Simulation summary

1. Si0.5Ge0.5(100) slab with one Si-bound OH and one Ge-bound H per dimer, alternating between the two sides of the row, surface Ge atom (bonded to H and 2 Ge, and to C of the adsorbate; 1.4 Å below the adsorbate-free surface's top heavy atom) beside reacted acetic acid (inserted into a surface Ge-Si bond), adsorption density 0.82 nm⁻²: r2SCAN on r2SCAN+rVV10 geometries (remark: one random arrangement of the alloy; other products may be lower) Bader effective charge of germanium in the ground state 0.63 e, atoms-in-molecules (AIM) charge on Ge with the core vacancy present and its charge counted 0.40 e
2. bare Ge(100) in the p(2×2) buckled-dimer reconstruction, surface Ge atom (bonded to H and 3 Ge; 0.4 Å below the adsorbate-free surface's top heavy atom) beside reacted trisilylamine (split into H8NSi3 (on Ge) and H (on Ge)), adsorption density 0.78 nm⁻²: r2SCAN on r2SCAN+rVV10 geometries (remark: other products may be lower) Bader effective charge of germanium in the ground state 0.29 e, atoms-in-molecules (AIM) charge on Ge with the core vacancy present and its charge counted -0.01 e
3. fluorinated rutile GeO2(110), with 5.6 terminal F and 5.6 bridging F per nm², surface Ge atom (bonded to 4 O and 2 F; 1.9 Å below the surface's top heavy atom; one of 6 alike): r2SCAN on r2SCAN+rVV10 geometries Bader effective charge of germanium in the ground state 2.62 e, atoms-in-molecules (AIM) charge on Ge with the core vacancy present and its charge counted 2.90 e